{"formula": "Al(N(CH3)2)I2 adsorbed on Al/Sc-terminated Al3Sc(111)", "xc": "rev-vdW-DF2", "remark": "this method missed its lab check", "adsorption energy (negative if bound) [eV]": -2.39, "formation energy (against Al(s), CH4(g), NH3(g), HI(g) and H2(g)) [eV]": -2.71}
{"formula": "SiMe4 adsorbed on bare α-Al2O3(0001)", "case": "coverage 0.73 per nm², intact", "xc": "rev-vdW-DF2//r²SCAN+rVV10", "remark": "not checked against measurements", "adsorption energy (negative if bound) [eV]": -0.66}
{"formula": "HNEt2 adsorbed on bare CoSi2(111), ending in a Si-Co-Si trilayer", "case": "0.91 intact molecules per nm²", "xc": "rev-vdW-DF2", "remark": "not checked against measurements", "adsorption energy (negative if bound) [eV]": -1.35}
{"formula": "O(ads) on bare GaSb(110), atomic adsorption", "case": "adsorbate surface density 0.63 × 10¹⁸ m⁻²", "xc": "rev-vdW-DF2//r²SCAN+rVV10", "remark": "the same calculation in r2SCAN+rVV10 missed its lab check", "adsorption energy (negative if bound) [eV]": -4.90, "adsorption energy (against half a free O2 molecule) [eV]": -1.82}